Computed values

| compound | symmetry | method | result |
|---|---|---|---|
| GeSeS | Pmm2 | r2SCAN+rVV10 | layer strain when freed 0.0 %; layer spacing in the crystal 5.72 Å; shortest contact between layers 3.77 Å |
| orthorhombic Gd2Mo3O12 | - | r2SCAN | nearest neighbours (Mo–O) 1.75 Å; nearest neighbours (Gd–O) 2.26 Å |